According to r2SCAN meta-GGA, the (001) face of Mo2C (molybdenum hemicarbide) (Pbcn) (ζ-Fe2N-type structure, axes a < c < b, 15.6 Å slab, relaxed in the 1×1 cell, a cut that shares one atomic plane's atoms between the two sides, with C outermost on both sides, for the Mo atom 1.64 Å below the outermost atom) has an outward displacement from the ideal bulk position of -0.09 angstrom, a magnitude of the lateral shift from the unrelaxed bulk position of 0.17 angstrom, a Bader charge of 0.53 e and a minimum Mo-C distance of 2.072 angstrom.